## hydrogenated amorphous SiC with 42 atomic percent hydrogen (simulated as Si40C44H60), one Kr atom, at rest in the lowest-energy site of one cell, centered 2.82 Å from the nearest atom of the pristine glass, shortest contact Kr–H 2.84 Å
r2SCAN+rVV10 results
remark: the glass is a bond-switching model
highest harmonic eigenfrequency of the guest with the glass immobilised: 60 cm-1
2nd highest harmonic frequency from the guest-only partial Hessian: 40 cm-1
guest harm. vib. freq. (3rd highest, glass fixed): 30 cm-1

## monoclinic HfO2 (P21/c) missing 1.56% of its O atoms, with the resulting vacancies uncompensated, Hf32O63 cell at its equilibrium lattice parameters
DFT-LDA results
remark: not checked against measurements
pseudocubic lattice parameter, shortest axis: 5.045 Å
intermediate axis length of the pseudocubic unit cell: 5.144 Å
longest pseudocubic lattice constant: 5.204 Å

## hexagonal ZnO (P63mc) with Nb substituting for 6.25% of the Zn atoms (2.6×10²¹ cm⁻³), periodic dopants in charge state q = 0, undoped lattice parameters from r2SCAN, w/o SOC
TASK on r2SCAN geometries results
remark: the same calculation in HSE06 missed its lab check
increase in the optical gap ΔEg,opt (undoped host, rigid bands, equal electron density): 1.948 eV
optical mass m_opt of the unperturbed host bands filled to the same electron concentration: 0.559 m_e
unscreened intraband plasma energy ħω_p of the dopant-free host with the Fermi level rigidly shifted to the same electron density: 2.55 eV

## free-standing (110) slab of monoclinic (P21/c) HfO2 with 8 cation layers, after adsorption of 4 H2O per 38 Å² on each of the two surfaces
one-shot HSE06 on r2SCAN+rVV10 orbitals and geometries results
remark: the same calculation in r2SCAN+rVV10 missed its lab check
specific surface energy (mean of both faces, relative to the crystal and free H2O at 0 K): -0.47 J m-2
integral adsorption energy per H2O, starting from the uncovered film (negative for exothermic uptake): -1.173 eV

## tetragonal (P42/nmc) HfO2 with Be on 3.12% of the cation sites and compensating vacancies on 1.56% of the O sites, clamped to the polar phase's (001) plane at 0% biaxial strain, in its own lowest orientation, one quasi-random Hf31BeO63 cell
r2SCAN+rVV10 results
remark: the tetragonal cell is distorted, and is tetragonal only on average
mean Bader net atomic charge on beryllium: 1.77 e
mean Bader net atomic charge on hafnium: 2.73 e
mean Bader net atomic charge on oxygen: -1.37 e

## O on N's site in a stack of amorphous Ta2O5 between TiN(001) electrodes, 4.2 Å inside the electrode from interface 1, at a site bonded to 6 Ti, 8.6×10¹³ per cm²
HSE06 hybrid DFT results
remark: one site in one model; the oxide holds a little charge at the Fermi level; only its sign was checked against measurements
change in n-type Schottky barrier height, ΔSBH_n (positive with rising EWF): 0.04 eV

## a-InGaZnO4 (low density, 5.53 g/cc), O atom (bonded to 1 In, 1 Ga and 2 Zn; 2.92 Å from the defect) at an O vacancy (charge 0; the missing O was bonded to 1 In and 2 Ga; nearest metals Ga at 1.6 Å, In at 1.7 Å, Ga at 2.5 Å, Zn at 3.0 Å and Ga at 3.5 Å)
HSE06 on r2SCAN geometries results
remark: such values missed their lab check; a learned potential made the glass
¹⁷O quadrupolar coupling constant C_Q: 2.71 MHz

## dissociative ionization of gaseous CF3NO by electron impact to give rearranged CF3N⁺, neutral O and 2 outgoing electrons, parent molecule: trifluoronitrosomethane
ωB97M-V//ωB97X-D3(BJ) results
thermochemical threshold at 0 K: 16.12 eV

## alpha-quartz silicon dioxide, S on the O site, charge +2, atom: O with 1 S at 1.78 Å and 2 Si at 1.80 to 1.86 Å, 1.8 Å from the defect
PBEsol ΔSCF on r2SCAN geometries results
remark: such values missed their lab check; metastable, as the same atoms form a lower defect; less sure, as charge may have moved towards the hole
O 1s core-level shift relative to the perfect crystal: 3.79 eV

## unimolecular gas-phase decomposition of CHF2CH2 to CHF2 + CH2, parent molecule: 2,2-difluoroethyl radical
r2SCAN-D4//ωB97X-D3(BJ) results
remark: not checked against measurements
0 K bond dissociation energy: 4.16 eV

## gas-phase dissociative electron attachment e⁻ + AlMe2(hfac) → AlMe(hfac)⁻ + CH3, hfac: hexafluoroacetylacetonato
r2SCAN-D4//ωB97X-D3(BJ) results
remark: not checked against measurements; a ground state's spin is unsure
thermochemical threshold at 0 K: 1.03 eV

## the gas-phase ligand exchange GeH4 + SiH3N(CH3)2 → GeH3N(CH3)2 + SiH4
transition-state theory with Eckart tunneling on ωB97M-V//ωB97X-D3(BJ) results
remark: not checked against measurements
high-pressure-limit log₁₀(reaction efficiency per collision) at 100 °C: -24.9
high-pressure-limit log₁₀(reaction efficiency per collision) at 200 °C: -20.6
high-pressure-limit log₁₀(reaction efficiency per collision) at 300 °C: -17.8
high-pressure-limit log₁₀(reaction efficiency per collision) at 400 °C: -15.8